When an Ag2GaSiSr(100) slab (space group I4mm) (4.4 Å film) is calculated with SOGGA (remark: doubtful), the density of states within about 0.2 eV of the Fermi level is 0.443 states/eV per atom.

We ran rVV10 on a 2D slab of Pt3Se10Zr2 (space group C2/m) (1 layer) and found that its cleavage energy is 0.43 J/m².